{"compound": "LiLuOF2", "space_group": "No. 14", "system": "gap: HSE06, wavelength: 589, thickness: 500", "method": "r2SCAN with independent particles and HSE06's gap, at long wavelengths", "long-wavelength refractive index (IPA)": 1.65, "zero-frequency birefringence at the independent-particle level": 0.042}
{"compound": "lutetium indium nitride LuInN2", "space_group": "No. 166", "system": "gap: HSE06, wavelength: 589, thickness: 500", "method": "r2SCAN with independent particles and HSE06's gap, at long wavelengths", "long-wavelength refractive index (IPA)": 2.66, "zero-frequency birefringence at the independent-particle level": 0.082}
{"compound": "CsOsTeO6", "space_group": "No. 91", "system": "gap: HSE06, wavelength: 589, thickness: 500", "method": "r2SCAN+rVV10 with independent particles and HSE06's gap, at long wavelengths", "long-wavelength refractive index (IPA)": 2.37, "zero-frequency birefringence at the independent-particle level": 0.132}
{"compound": "lithium manganese tin oxide Li6Mn3Sn5O16", "space_group": "No. 7", "system": "gap: HSE06, wavelength: 589, thickness: 500", "method": "r2SCAN+U with independent particles and HSE06's gap, at long wavelengths", "long-wavelength refractive index (IPA)": 1.87, "zero-frequency birefringence at the independent-particle level": 0.083}